1. LaYScAlO6 (R3): r2SCAN+rVV10 m_h* (harmonic average over directions) 1.820 m0
2. LiRhSe2 (P-3m1), at 4 GPa: PBEsol (remark: doubtful: the gap is so narrow that the bands may be inverted) m_h* (harmonic average over directions) 0.415 m0